When Li2GeAt4 (space group C2/m) is calculated with r2SCAN+rVV10 shifted to the HSE06 gap, the n∞ is 2.69, the electronic part of the relative permittivity (εel) is 7.24, the refractive index n (λ = 589 nm) is 3.15, the static electronic birefringence is 0.060, the 589 nm birefringence is 0.228 and the lowest photon energy with direct absorption coefficient α_dir ≥ 1 μm⁻¹ is 2.20 eV.
When SrTeS3 (space group P21/m) is calculated with r2SCAN+rVV10 shifted to the HSE06 gap, the n∞ is 3.27, the electronic part of the relative permittivity (εel) is 10.7, the refractive index n (λ = 589 nm) is 4.18, the static electronic birefringence is 0.636, the 589 nm birefringence is 1.565 and the lowest photon energy with direct absorption coefficient α_dir ≥ 1 μm⁻¹ is 1.19 eV.
When Ac3CeK3O8 (space group R-3m) is calculated with r2SCAN shifted to the HSE06 gap + SOC, the n∞ is 1.79, the electronic part of the relative permittivity (εel) is 3.19, the refractive index n (λ = 589 nm) is 1.82, the static electronic birefringence is 0.114, the 589 nm birefringence is 0.125 and the νd is 35.
When Zn2Mg2CsP3 (space group Pmmm) is calculated with r2SCAN shifted to the HSE06 gap, the n∞ is 2.74, the electronic part of the relative permittivity (εel) is 7.48, the refractive index n (λ = 589 nm) is 3.11, the static electronic birefringence is 0.050, the 589 nm birefringence is 0.125 and the lowest photon energy with direct absorption coefficient α_dir ≥ 1 μm⁻¹ is 1.93 eV.
When Cs5I3Br2 (space group C2/m) is calculated with r2SCAN+rVV10 shifted to the HSE06 gap, the n∞ is 1.67, the electronic part of the relative permittivity (εel) is 2.80, the refractive index n (λ = 589 nm) is 1.71, the static electronic birefringence is 0.002, the 589 nm birefringence is 0.003 and the νd is 30.
When ULiRbBr5 (space group C2/c) is calculated with r2SCAN+U shifted to the HSE06 gap, the n∞ is 1.73, the electronic part of the relative permittivity (εel) is 2.99, the refractive index n (λ = 589 nm) is 1.78, the static electronic birefringence is 0.010, the 589 nm birefringence is 0.003 and the νd is 16.
When CsCr3O8 (space group Pnma) is calculated with r2SCAN+U shifted to the HSE06 gap, the n∞ is 2.12, the electronic part of the relative permittivity (εel) is 4.48, the refractive index n (λ = 589 nm) is 2.24, the static electronic birefringence is 0.051, the 589 nm birefringence is 0.086 and the νd is 11.
We ran r2SCAN shifted to the HSE06 gap on SnO(SO4) (space group C2/c) and found that its n∞ is 1.69, its electronic part of the relative permittivity (εel) is 2.86, its refractive index n (λ = 589 nm) is 1.71, its static electronic birefringence is 0.059, its 589 nm birefringence is 0.062 and its νd is 54.
When Cs3WH8 (space group I-42m) is calculated with r2SCAN shifted to the HSE06 gap, the n∞ is 1.81, the electronic part of the relative permittivity (εel) is 3.29, the refractive index n (λ = 589 nm) is 1.86, the static electronic birefringence is 0.012, the 589 nm birefringence is 0.018 and the lowest photon energy with direct absorption coefficient α_dir ≥ 1 μm⁻¹ is 2.56 eV.
When RaGeN2 (space group Cmce) is calculated with r2SCAN shifted to the HSE06 gap, the n∞ is 2.27, the electronic part of the relative permittivity (εel) is 5.14, the refractive index n (λ = 589 nm) is 2.35, the static electronic birefringence is 0.015, the 589 nm birefringence is 0.025 and the νd is 21.
We ran r2SCAN+rVV10 shifted to the HSE06 gap on C5H8N6O (space group P-1) and found that its n∞ is 1.81, its electronic part of the relative permittivity (εel) is 3.26, its refractive index n (λ = 589 nm) is 1.86, its static electronic birefringence is 0.462, its 589 nm birefringence is 0.528 and its νd is 20.
When Li2Rb2GeO4 (space group P-1) is calculated with r2SCAN shifted to the HSE06 gap, the n∞ is 1.65, the electronic part of the relative permittivity (εel) is 2.72, the refractive index n (λ = 589 nm) is 1.67, the static electronic birefringence is 0.026, the 589 nm birefringence is 0.028 and the νd is 50.
We ran r2SCAN+rVV10 shifted to the HSE06 gap on ThCuNaSe3 (space group Cmcm) and found that its n∞ is 2.56, its electronic part of the relative permittivity (εel) is 6.55, its refractive index n (λ = 589 nm) is 2.78, its static electronic birefringence is 0.178, its 589 nm birefringence is 0.223 and its lowest photon energy with direct absorption coefficient α_dir ≥ 1 μm⁻¹ is 2.71 eV.
When AgNaBr4 (space group P2_1/c) is calculated with r2SCAN+rVV10 shifted to the HSE06 gap, the n∞ is 2.74, the electronic part of the relative permittivity (εel) is 7.48, the refractive index n (λ = 589 nm) is 2.52, the static electronic birefringence is 0.563, the 589 nm birefringence is 1.056 and the lowest photon energy with direct absorption coefficient α_dir ≥ 1 μm⁻¹ is 1.31 eV.
We ran r2SCAN shifted to the HSE06 gap on Th(SeO3)2 (space group P21/c) and found that its n∞ is 1.89, its electronic part of the relative permittivity (εel) is 3.57, its refractive index n (λ = 589 nm) is 1.92, its static electronic birefringence is 0.080, its 589 nm birefringence is 0.086 and its νd is 40.
We ran r2SCAN+rVV10 shifted to the HSE06 gap on CuRbSbCl6 (space group P1) and found that its n∞ is 1.93, its electronic part of the relative permittivity (εel) is 3.72, its refractive index n (λ = 589 nm) is 2.01, its static electronic birefringence is 0.158, its 589 nm birefringence is 0.210 and its lowest photon energy with direct absorption coefficient α_dir ≥ 1 μm⁻¹ is 2.66 eV.
When In2SrP2 (space group P6_3/mmc) is calculated with r2SCAN+rVV10 shifted to the HSE06 gap, the n∞ is 3.14, the electronic part of the relative permittivity (εel) is 9.89, the refractive index n (λ = 589 nm) is 3.66, the static electronic birefringence is 0.155, the 589 nm birefringence is 0.137 and the lowest photon energy with direct absorption coefficient α_dir ≥ 1 μm⁻¹ is 1.31 eV.
When CsCuHfSe2S (space group Cmcm) is calculated with r2SCAN+rVV10 shifted to the HSE06 gap, the n∞ is 2.68, the electronic part of the relative permittivity (εel) is 7.20, the refractive index n (λ = 589 nm) is 2.97, the static electronic birefringence is 0.412, the 589 nm birefringence is 0.546 and the lowest photon energy with direct absorption coefficient α_dir ≥ 1 μm⁻¹ is 1.38 eV.
We ran r2SCAN+rVV10 shifted to the HSE06 gap on C13H16N2O3 (space group P-1) and found that its n∞ is 1.79, its electronic part of the relative permittivity (εel) is 3.19, its refractive index n (λ = 589 nm) is 1.84, its static electronic birefringence is 0.356, its 589 nm birefringence is 0.418 and its νd is 19.
When PdBa6Se5 (space group C2/m) is calculated with r2SCAN+rVV10 shifted to the HSE06 gap, the n∞ is 2.42, the electronic part of the relative permittivity (εel) is 5.85, the refractive index n (λ = 589 nm) is 2.90, the static electronic birefringence is 0.002, the 589 nm birefringence is 0.034 and the lowest photon energy with direct absorption coefficient α_dir ≥ 1 μm⁻¹ is 2.23 eV.
We ran r2SCAN+rVV10 shifted to the HSE06 gap on BaAg2GeSeS3 (space group P1) and found that its n∞ is 2.49, its electronic part of the relative permittivity (εel) is 6.18, its refractive index n (λ = 589 nm) is 2.66, its static electronic birefringence is 0.155, its 589 nm birefringence is 0.207 and its lowest photon energy with direct absorption coefficient α_dir ≥ 1 μm⁻¹ is 2.77 eV.
When NiZnGe2O6 (space group P2_1/c) is calculated with r2SCAN+U shifted to the HSE06 gap, the n∞ is 1.86, the electronic part of the relative permittivity (εel) is 3.44, the refractive index n (λ = 589 nm) is 1.89, the static electronic birefringence is 0.030, the 589 nm birefringence is 0.030 and the νd is 39.
We ran r2SCAN shifted to the HSE06 gap on AlTiNbO6 (space group P42nm) and found that its n∞ is 2.26, its electronic part of the relative permittivity (εel) is 5.09, its refractive index n (λ = 589 nm) is 2.34, its static electronic birefringence is 0.149, its 589 nm birefringence is 0.160 and its νd is 20.
We ran r2SCAN shifted to the HSE06 gap on AlAsO4 (space group Cmmm) and found that its n∞ is 1.87, its electronic part of the relative permittivity (εel) is 3.49, its refractive index n (λ = 589 nm) is 1.89, its static electronic birefringence is 0.089, its 589 nm birefringence is 0.089 and its νd is 52. In the lab, AlAsO4 (trigonal, P3121) shows a refractive index of 1.596 (at 589.6 nm).